Simulation summary

formula; system; method; remark; result
reduced-density amorphous InGaZnO4 (ρ = 5.24 g cm⁻³); "Ga atom (bonded to 4 O; 3.80 Å from the defect) at interstitial H (charge -1; as H on metal; nearest metals Zn at 1.7 Å, Zn at 1.8 Å, In at 3.1 Å, In at 3.4 Å and Zn at 3.7 Å)"; r2SCAN meta-GGA; "not checked against measurements; a learned potential made the glass; the structure isn't a minimum in HSE06; usually not the lowest form at this charge; includes a lasting rearrangement of the glass; without the cell's charged background, about 0.2 eV higher per unit of positive charge; with the core hole its sign may differ"; "initial-state Ga 1s binding energy relative to the average for gallium in the defect-free film -0.11 eV; defect-induced initial-state shift in the Ga 1s binding energy of the same atom -0.10 eV"
amorphous SiO2 with 4.1×10¹⁴ OH/cm²; "MoCl5 adsorbed on a full inhibitor layer of butyl(dimethylamino)dimethylsilane (bound by SiMe2(nBu)(NMe2) + H* → SiC6H15* + C2H7N; 2.1 per nm²), 1.45 nm² surface unit cell"; r2SCAN+rVV10; "one patch of a glass that a learned potential made; the slab has a lower form"; "shortest chlorine–silicon distance, from the molecule to the surface 3.53 Å; h(Mo) of the precursor above the uppermost heavy atom of the unperturbed layer -1.0 Å; Bader charge of the adsorbate -0.02 e"
Mn at the Σ7 (21-30)[0001] STGB in hcp Ru; on Ru sites, solute coverage 1.64 atoms/nm²; LDA + Landauer transport; "the same calculation in r2SCAN missed its lab check on pure metals' clean boundaries; what a magnetic solute adds depends strongly on the functional; may not be converged"; "specific resistance of the spin-up channel 1.37 fΩ m²; specific resistance of the spin-down channel 1.34 fΩ m²"